Calculated properties

Cu₂GaAlS₄ (space group I4̄), (001) in-plane biaxial strain of +1.5% / PBE (remark: doubtful) / longest S bond length in the first coordination shell 2.341 Å
ZrSiC₂ (space group P3m1), P3m1 configuration, 38% heteroatomic pairs / PBE (remark: doubtful) / electron effective mass m* 0.79 mₑ
Zr₃S₄ (space group Cmmm), (100) in-plane biaxial strain of -1.5% / GFN1-xTB (tight binding) / calculated band-gap energy 0.00 eV
HgZn₃Se₂Te₂ (space group Pmm2), (001) in-plane biaxial strain of +0.5% / HSE06@PBE / calculated minimum direct band gap 1.100 eV
WMo₂Pt₆ (space group C2/m), under uniaxial strain of -2.4% in the [001] direction, other dimensions fixed / PBEsol / mean distance to the closest neighbouring atom 2.684 Å / min. Pt–1NN distance 2.673 Å / longest Pt bond length in the first coordination shell 2.791 Å
TiAsCl (space group P3m1), (0001) in-plane biaxial strain of +0.5% / PET-OMAD-S+D3(BJ) (machine-learned potential) (remark: without LO-TO splitting) / highest phonon wavenumber at q = 0 (without LO–TO splitting) 305 cm-1
VMo₂N₃ (space group P3̄m1) / PBE / atomic volume 9.7 Å3/atom
TiSnS₄ (space group P3̄m1), (0001) in-plane biaxial strain of -0.8% / GW (G0W0 from PBE) / calculated minimum direct band gap 1.595 eV
Ta3Ti2C5 (space group I4/mmm) / r2SCAN / mean density of states in a window of roughly ±0.2 eV centred on EF 0.291 states/eV per atom
fcc Pt / PBEsol / elastic stiffness coefficient c44 84.53 GPa / isotropic Poisson ratio (VRH) 0.388 / longitudinal wave velocity of the polycrystalline aggregate 4.226 km s⁻¹ / polycrystalline transverse sound velocity 1.808 km s⁻¹ / elastic-constant Debye temperature TD 246.8 K [measured: C44 = 76.5 GPa (fcc), Poisson's ratio = 0.38 (293 K), longitudinal speed of sound = 3.96 km/s (polycrystal, 293 K), transverse speed of sound = 1730 m/s (293 K), Debye temperature = 240 K (low-temperature value)]
CoAgSn₈ (space group C222) / optB86b-vdW / enthalpy of formation -0.06 eV/atom
SiGe₇ (space group P4̄3m) / PBE / enthalpy of formation 0.02 eV/atom